{"formula": "Cu2O(100) (native Cu oxide model, 5.6 bridging OH/nm²) vs. a-SiO2 (4.1 OH/nm²)", "case": "initial uptake of HfCl4 with no inhibitor, precursor partial pressure 10 Pa", "xc": "transition-state theory on optB88-vdW//r²SCAN+rVV10 (no better than guessing on published processes)", "remark": "r2SCAN+rVV10 missed its lab check on sticking probabilities; first steps on ideal surfaces, not a film's selectivity; one patch of a glass that a learned potential made; the slab has a lower form; this approach missed its lab check on selectivity", "orders of magnitude in uptake-rate ratio, oxidized Cu over SiO2, at 150 °C": 0.0, "orders of magnitude in uptake-rate ratio, oxidized Cu over SiO2, at 250 °C": 0.0, "orders of magnitude in uptake-rate ratio, oxidized Cu over SiO2, at 350 °C": 0.0}